With LDA, we obtain for cubic PdCu4Sb (F-43m, No. 216) (+2.25% shear, axes [001] and [110]) a density of states within about 0.2 eV of the Fermi level of 0.377 states/eV per atom, an energy relative to the unstrained cell of 1.129 meV/atom and a shear stress of 1.261 GPa. Calculations on rhombohedral SrNi2Al (R-3m, No. 166) with HSE06 yield a volume of 19.6 Å³/atom. With r²SCAN50, we obtain for monoclinic Sn2PtS4Se2 (C2/m, No. 12) ((100) biaxial strain, ε = +1%) a theoretical smallest direct gap of 3.929 eV. Calculations on rhombohedral Sn3PbO6 (R3, No. 146) with SevenNet-0 (machine-learned potential) yield a highest zone-centre vibration of the computed cell of 538.8 cm⁻¹. Calculations on rhombohedral ZrS2 (R-3m, No. 166) ((0001) biaxial strain, ε = +1.5%) with r²SCAN+D3(BJ) yield a lattice constant a of 3.729 Å, a lattice constant c of 17.72 Å, a density of 3.627 g/cm³, a mean distance to the nearest neighbour of 2.575 Å, a shortest distance from S to its first shell of neighbours of 2.575 Å and a longest distance from S to its first shell of neighbours of 2.575 Å. Measurements on unstrained ZrS2 (C6 (CdI2 type), P-3m1) find a density of 3.87 g/cm³ (298 K). Calculations on trigonal CaClI (P3m1, No. 156) with HSE06+BSE yield a binding energy of the lowest direct exciton of 1.083 eV, an energy of the lowest bright exciton of 4.392 eV and a refractive index at 589 nm with excitons of 1.978. Calculations on Ti2LiAl3 (Cmmm) with r2SCAN yield a density of 3.212 g/cm³, a mean distance to the nearest neighbour of 2.743 Å, a lattice constant a of 3.720 Å, a lattice constant b of 12.47 Å, a lattice constant c of 4.093 Å and a mean distance from the Li site to its 12 nearest neighbours of 2.831 Å. With r2SCAN, we obtain for BaPtS (P63/mmc) a formation energy of -1.32 eV/atom. Calculations on trigonal Y2AuCuGe2 (P3m1, No. 156) with vdW-DF3-opt2 yield a volume of 19.6 Å³/atom. With HSE06, we obtain for CdSbP (C2) (+1.5% uniaxial strain along [100]) a volume of 27.1 Å³/atom. Calculations on hexagonal LiBaP (P63/mmc, No. 194) with LDA yield a formation energy of -0.97 eV/atom. With HSE06, we obtain for orthorhombic NbWMoMn (Imm2, No. 44) a theoretical band gap of 0.00 eV. Calculations on tetragonal LuMnNiGe2 (I-4m2, No. 119) with SevenNet-0 (machine-learned potential) yield a volume of 16.1 Å³/atom. Calculations on trigonal RbCaSbBr6 (P312, No. 149) with HISS+SOC yield a theoretical smallest direct gap of 3.830 eV, a shear modulus (Hill average) of 4.36 GPa, a Young's modulus (Hill average) of 11.55 GPa, an elastic constant C11 of 23.00 GPa, an elastic constant C12 of 13.24 GPa and an elastic constant C13 of 7.58 GPa. Calculations on In3GaAl2Sb6 (Pmm2) with SevenNet-0 (machine-learned potential) yield an elastic Debye temperature of 170.1 K. With LMBJ, we obtain for orthorhombic CdZn7Se2Te6 (Pmm2, No. 25) ((010) biaxial strain, ε = -1.6%) a theoretical smallest direct gap of 2.082 eV. Calculations on hexagonal LaScNi4In2 (P-6m2, No. 187) (in the LaYNi4In2 lattice) with GAM yield a density of states within about 0.2 eV of the Fermi level of 0.845 states/eV per atom. With r²SCAN+SOC, we obtain for tetragonal MgHgZn2Se4 (P-4m2, No. 115) ((001) biaxial strain, ε = -1.5%) a theoretical smallest direct gap of 1.105 eV. Calculations on monoclinic HfZrTiSeS5 (Cm, No. 8) with rVV10 yield a theoretical band gap of 0.33 eV. Calculations on orthorhombic Na2V2Br5Cl (Amm2, No. 38) with vdW-DF2 (remark: not the ground state) yield a formation energy of -1.34 eV/atom. With r2SCAN, we obtain for cubic Rh3Sn (Pm-3m, No. 221) a density of 11.75 g/cm³, a mean distance to the nearest neighbour of 2.774 Å, a lattice constant a of 3.923 Å and a shortest distance from Rh to another atom of 2.774 Å. With SG4, we obtain for tetragonal HfW (P4/nmm, No. 129) (remark: without LO-TO splitting) a highest zone-center phonon frequency of 185 cm-1. With PET-OMAD-S (machine-learned potential), we obtain for tetragonal Al2ZrTi (P4mm, No. 99) (remark: without LO-TO splitting) a highest zone-center phonon frequency of 310 cm-1. With PBEsol, we obtain for BaAgC2 (P4/mmm) a Drude plasma energy (mean over directions) of 3.328 eV, a Drude plasma energy (in the basal plane) of 3.468 eV, a Drude plasma energy (along c) of 3.028 eV, a resistivity times mean free path, ρλ (mean over directions) of 14.24 10⁻¹⁶ Ω m², a resistivity times mean free path, ρλ (in the basal plane) of 13.46 10⁻¹⁶ Ω m² and a resistivity times mean free path, ρλ (along c) of 16.12 10⁻¹⁶ Ω m². Calculations on orthorhombic Sc2NiAs (Amm2, No. 38) (ε_biax = -3% in the (001) plane, all other strains zero) with r2SCAN yield a density of states within about 0.2 eV of the Fermi level of 0.511 states/eV per atom, a mean Fermi velocity of 3.168 10⁵ m/s, an energy relative to the unstrained cell of 27.79 meV/atom and a mean in-plane stress, positive in tension of -9.046 GPa. With PBEsol, we obtain for CuBr3 (R-3m) a lowest optical phonon at the zone centre (negative if imaginary) of 36.31 cm⁻¹. Calculations on rhombohedral MoNb2S6 (R-3, No. 148) with rVV10 yield a lowest optical phonon at the zone centre (negative if imaginary) of -100.7 cm⁻¹. Calculations on cubic Sn3P4 (P-43m, No. 215) with r2SCAN yield a hole mass (harmonic mean over directions) of 0.408 m_e. With M06-2X, we obtain for CuAuAl2S4 (I-4) a theoretical band gap of 5.35 eV. With HSE03+SOC, we obtain for KLu2NbO6 (R3) a theoretical smallest direct gap of 5.051 eV, a shear modulus (Hill average) of 55.78 GPa, a Young's modulus (Hill average) of 145.6 GPa, an elastic constant C11 of 228.9 GPa, an elastic constant C12 of 110.9 GPa and an elastic constant C13 of 69.87 GPa. Calculations on orthorhombic MgLa2 (Cmcm, No. 63) with PET-MAD-S 1.6 (machine-learned potential) (remark: doubtful: it relaxed to a cell whose proportions differ from the given one's by over 8%) yield a lowest optical phonon at the zone centre (negative if imaginary) of 31.63 cm⁻¹. Calculations on trigonal Ag2In3 (P-3m1, No. 164) with vdW-DF2 yield a volume of 29.2 Å³/atom.